DFT results

Compound, Symmetry, Method, Result
LaPoI, Pmmn, r2SCAN+rVV10, electron mass (along a) 1.1 m_e; electron mass (along b) 1.2 m_e; electron mass (along c) 1.4 m_e
KPbBr3, R3c, r2SCAN+rVV10, electron mass (in the ab plane) 1.0 m_e; electron mass (along c) 0.71 m_e
Tl3Nd3NpS8, No. 166, r2SCAN+rVV10, electron mass (in the ab plane) 2.8 m_e
RbCo5S8, C2/m, r2SCAN meta-GGA, electron mass (at 23° from [101]) 1.1 m_e; electron mass (along b) 1.8 m_e; electron mass (at 17° from [10−1]) 22 m_e
Bi12O16F5, No. 2, r2SCAN meta-GGA, electron mass (along a) 7.3 m_e; electron mass (at 3° from b) 20 m_e
C17H16N2O3, No. 2, r2SCAN+rVV10, electron mass (at 3° from b) 5.7 m_e; electron mass (at 10° from the normal to the bc plane) 42 m_e
C12H8N2O5, No. 15, r2SCAN+rVV10, electron mass (along c) 1.6 m_e; electron mass (normal to the bc plane) 6.8 m_e; electron mass (along b) 21 m_e
monoclinic Cu2GeS3, -, r2SCAN meta-GGA, electron mass (at 8° from c) 0.13 m_e; electron mass (along b) 0.18 m_e; electron mass (at 8° from the normal to the bc plane) 0.19 m_e
Cs2RbPdO2, No. 58, r2SCAN+rVV10, electron mass (along a) 7.1 m_e; electron mass (along c) 9.6 m_e
Li4Y3PuTe8, R-3m, r2SCAN+rVV10, electron mass (in the ab plane) 4.8 m_e; electron mass (along c) 13 m_e
Y2CoTiO6, P21/c, r2SCAN+U, electron mass (along b) 1.9 m_e; electron mass (at 26° from the normal to the bc plane) 3.7 m_e; electron mass (at 6° from [10−1]) 11 m_e
Fr2NaRh3F12, No. 166, r2SCAN meta-GGA, electron mass (in the ab plane) 3.1 m_e
Bi2ZnCoO6, No. 146, r2SCAN+U, electron mass (in the ab plane) 1.7 m_e; electron mass (along c) 0.93 m_e
TbTmCF2, No. 156, r2SCAN meta-GGA, electron mass (in the ab plane) 0.47 m_e; electron mass (along c) 0.86 m_e
Ir2S3, No. 60, r2SCAN meta-GGA, electron mass (along a) 0.82 m_e; electron mass (along c) 0.88 m_e; electron mass (along b) 1.8 m_e
Zn4CoO5, No. 156, r2SCAN+U, electron mass (in the ab plane) 0.23 m_e; electron mass (along c) 0.31 m_e
Rb2KCdCl5, No. 71, r2SCAN+rVV10, electron mass (along a) 0.42 m_e; electron mass (along b) 0.51 m_e; electron mass (along c) 0.60 m_e
PdBr3, C2/c, r2SCAN+rVV10, electron mass (along b) 0.48 m_e; electron mass (at 5° from [101]) 0.54 m_e; electron mass (at 24° from a) 1.3 m_e
PdIBr4, No. 2, r2SCAN+rVV10, electron mass (at 2° from [1−11]) 0.67 m_e; electron mass (at 23° from [11−1]) 4.9 m_e; electron mass (at 17° from [011]) 17 m_e
HgGaF6, No. 2, r2SCAN meta-GGA, electron mass (at 18° from [011]) 2.1 m_e; electron mass (at 14° from [11−1]) 3.9 m_e; electron mass (at 16° from the normal to the ac plane) 44 m_e
C10H8FNO2S, No. 2, r2SCAN+rVV10, electron mass (at 9° from [011]) 3.8 m_e; electron mass (at 5° from the normal to the bc plane) 7.5 m_e; electron mass (at 11° from [01−1]) 20 m_e
Na3Mg2F7, No. 139, r2SCAN meta-GGA, electron mass (in the ab plane) 0.57 m_e; electron mass (along c) 0.59 m_e
Ca2ZnRhO6, C2/m, r2SCAN meta-GGA, electron mass (at 17° from the normal to the bc plane) 1.4 m_e; electron mass (at 17° from c) 2.4 m_e; electron mass (along b) 2.6 m_e
KDyS2, No. 166, r2SCAN+rVV10, electron mass (in the ab plane) 0.48 m_e; electron mass (along c) 0.71 m_e
BaNd2PdO5, No. 127, r2SCAN meta-GGA, electron mass (in the ab plane) 3.3 m_e; electron mass (along c) 3.3 m_e
NiP4O11, No. 14, r2SCAN+U, electron mass (along [101]) 3.0 m_e
ZnSO4, No. 31, r2SCAN meta-GGA, electron mass (along a) 0.44 m_e; electron mass (along c) 0.47 m_e; electron mass (along b) 0.47 m_e
Na2DyPuO6, No. 146, r2SCAN meta-GGA, electron mass (in the ab plane) 6.6 m_e; electron mass (along c) 10 m_e
Cu3TaTeSe2S, No. 8, r2SCAN meta-GGA, electron mass (at 17° from the normal to the ab plane) 0.93 m_e; electron mass (along b) 1.1 m_e; electron mass (at 17° from a) 1.4 m_e
Ba4BiAsBr2, P2/m, r2SCAN+rVV10, electron mass (at 6° from the normal to the bc plane) 0.43 m_e; electron mass (along b) 0.45 m_e; electron mass (at 6° from c) 0.48 m_e
AgSnSeF, No. 129, r2SCAN meta-GGA, electron mass (in the ab plane) 0.48 m_e; electron mass (along c) 1.4 m_e
Mn7Si3O14, No. 4, r2SCAN+U, electron mass (along b) 14 m_e